1. cubic Ba₂O₆SnTa in Fm3̄m, no. 225, 1:1 superlattice: DFT-LDA (remark: doubtful: it includes the strain energy of another functional's geometry) formation energy -2.9 eV atom⁻¹